First-principles data

When Fe in an interstitial position in beta-silicon nitride in P63/m (spin-polarized, total moment 2 μB at charge state -2 and 1 μB at charge state -3) is calculated with HSE06 (remark: the same atoms are lower as another defect; may be a broken-symmetry spin state; the carrier changes its orbital on the way; such barriers missed their lab check, and real ones can be far lower), the classical capture barrier from the configuration-coordinate curves (electron capture at charge -2) is 0.20 eV and the Marcus capture barrier (electron capture at charge -2) is 0.18 eV.
We ran r²SCAN on a vacancy of Hf in monoclinic HfO2 in P21/c (net spin 1 μB at charge -3 and 0 μB at charge -4) (remark: one charge is never the lowest (negative U); such barriers missed their lab check, and real ones can be far lower) and found that its classical capture barrier from the configuration-coordinate curves (electron capture at charge -3) is 0.59 eV.
We ran HISS on substitutional Re in germanium (spin-polarized, total moment 1 μB at charge state 0 and 0 μB at charge state -1) (remark: such barriers missed their lab check, and real ones can be far lower) and found that its classical capture barrier from the configuration-coordinate curves (electron capture at charge 0) is 1.94 eV, its Marcus capture barrier (electron capture at charge 0) is 2.18 eV, its classical capture barrier from the configuration-coordinate curves (hole capture at charge -1) is 0.39 eV and its Marcus capture barrier (hole capture at charge -1) is 0.34 eV.
We ran HSE06 on a Ru atom occupying an Al lattice site in alpha-alumina (spin-polarized, total moment 2 μB at charge state +1 and 1 μB at charge state 0) (remark: from an extrapolated curve; such barriers missed their lab check, and real ones can be far lower) and found that its classical capture barrier from the configuration-coordinate curves (hole capture at charge 0) is 0.76 eV.
When an As atom occupying an O lattice site in monoclinic gallium oxide (at the O site with 4 Ga neighbors (average distance 2.01 Å), spin moment 0 μB in the +3 charge state and 1 μB in the +2 charge state, with the +2 charge state in a metastable structure) is calculated with HISS (remark: it has rearranged away from the named sites; one charge is never the lowest (negative U); the carrier changes its orbital on the way; the host also self-traps holes; such barriers missed their lab check, and real ones can be far lower), the classical capture barrier from the configuration-coordinate curves (hole capture at charge +2) is 0.84 eV.
When a C self-interstitial in 4H-silicon carbide (overall spin moment 2 μB when the defect charge is 0, 1 μB when it is -1, metastable arrangement when it is 0) is calculated with DD-r2SCAN (remark: from an extrapolated curve; such barriers missed their lab check, and real ones can be far lower), the classical capture barrier from the configuration-coordinate curves (hole capture at charge -1) is 2.17 eV.
When a Si-site vacancy in alpha-quartz silica (overall spin moment 0 μB when the defect charge is 0, 1 μB when it is -1, metastable arrangement when it is -1) is calculated with HISS (remark: a lower electronic state was found; one charge is never the lowest (negative U); one vibration describes it poorly; from an extrapolated curve; such barriers missed their lab check, and real ones can be far lower), the classical capture barrier from the configuration-coordinate curves (electron capture at charge 0) is 0.09 eV, the Marcus capture barrier (electron capture at charge 0) is 0.03 eV and the Marcus capture barrier (hole capture at charge -1) is 0.01 eV.
When substitutional Au complexed with substitutional Te in silicon (spin-polarized, total moment 2 μB at charge state +1 and 1 μB at charge state 0) is calculated with HISS (remark: the spin is unsure; from an extrapolated curve; such barriers missed their lab check, and real ones can be far lower), the classical capture barrier from the configuration-coordinate curves (electron capture at charge +1) is 0.62 eV and the classical capture barrier from the configuration-coordinate curves (hole capture at charge 0) is 0.32 eV.
We ran r²SCAN on a Co atom occupying a Zr lattice site in baddeleyite (zirconia) (spin-polarized, total moment 5 μB at charge state 0 and 4 μB at charge state -1) (remark: the spin is unsure; the host also self-traps holes; such barriers missed their lab check, and real ones can be far lower) and found that its classical capture barrier from the configuration-coordinate curves (hole capture at charge -1) is 0.00 eV and its Marcus capture barrier (hole capture at charge -1) is 0.00 eV.
When a vacancy of Si in Si2N2O in Cmc21 (net spin 1 μB at charge -1 and 0 μB at charge -2, in a metastable form at charge -2) is calculated with HISS (remark: one charge is never the lowest (negative U); such barriers missed their lab check, and real ones can be far lower), the classical capture barrier from the configuration-coordinate curves (electron capture at charge -1) is 1.96 eV, the Marcus capture barrier (electron capture at charge -1) is 2.00 eV and the Marcus capture barrier (hole capture at charge -2) is 0.73 eV.
We ran HSE06 on a Zr-site vacancy in HZO in Pc (overall spin moment 0 μB when the defect charge is -2, 1 μB when it is -3, metastable arrangement when it is -3) (remark: a lower electronic state was found; one charge is never the lowest (negative U); one vibration describes it poorly; the host also self-traps holes; such barriers missed their lab check, and real ones can be far lower) and found that its classical capture barrier from the configuration-coordinate curves (hole capture at charge -3) is 0.39 eV.
When N in an interstitial position in IGZO in P2/m (ordered cation arrangement, net magnetization 2 μB (q = +1), 1 μB (q = 0), local-minimum rather than ground-state structure for q = +1) is calculated with r²SCAN (remark: one charge is never the lowest (negative U); such barriers missed their lab check, and real ones can be far lower), the classical capture barrier from the configuration-coordinate curves (electron capture at charge +1) is 0.03 eV, the Marcus capture barrier (electron capture at charge +1) is 0.02 eV, the classical capture barrier from the configuration-coordinate curves (hole capture at charge 0) is 0.00 eV and the Marcus capture barrier (hole capture at charge 0) is 0.01 eV.
We ran HSE06 on Ru in an interstitial position in gallium nitride (spin-polarized, total moment 0 μB at charge state +2 and 1 μB at charge state +1) (remark: one charge is never the lowest (negative U); from an extrapolated curve; such barriers missed their lab check, and real ones can be far lower) and found that its classical capture barrier from the configuration-coordinate curves (electron capture at charge +2) is 0.03 eV, its Marcus capture barrier (electron capture at charge +2) is 0.03 eV and its Marcus capture barrier (hole capture at charge +1) is 0.79 eV.
We ran r²SCAN on an O self-interstitial in bixbyite indium oxide in Ia-3 (spin-polarized, total moment 1 μB at charge state +1 and 0 μB at charge state 0) (remark: the host also self-traps holes; from an extrapolated curve; such barriers missed their lab check, and real ones can be far lower) and found that its classical capture barrier from the configuration-coordinate curves (hole capture at charge 0) is 0.07 eV and its Marcus capture barrier (hole capture at charge 0) is 0.10 eV.
We ran HSE06 on an Y atom occupying a La lattice site in A-lanthanum oxide (spin-polarized, total moment 1 μB at charge state +1 and 0 μB at charge state 0) (remark: the host also self-traps holes; from an extrapolated curve; such barriers missed their lab check, and real ones can be far lower) and found that its classical capture barrier from the configuration-coordinate curves (hole capture at charge 0) is 0.09 eV and its Marcus capture barrier (hole capture at charge 0) is 0.12 eV.